Calculated properties

Q: What does DFT (PBEsol) give for a film, in (110) orientation, of Li (~7 Å thick, outermost Li replaced by Ca)?
A: The calculated energy band gap is 0.0 eV.

Task: estimate the DFT (LDA) result for GeSb2STe3 (R3m) (remark: without LO-TO splitting).
Answer: ω_max(Γ) 216 cm⁻¹